DFT results

We ran GW (G0W0 from HSE06) on TlInCd2F4Cl2 (space group No. 107) (under 1 GPa) and found that its theoretical energy band gap is 3.96 eV.
When the Ta-W-Ru compound TaWRu6 (space group No. 123) is calculated with PBEsol, the K_0 is 321 GPa.
When K2AgLiTeSe (space group No. 24) is calculated with PBEsol, the elastic-constant Debye temperature T_D is 203.6 K.
We ran Hartree-Fock on ThTeF2 (space group Pmmn) (-2.4% uniaxial strain along [001], other dimensions held) and found that its theoretical energy band gap is 7.70 eV.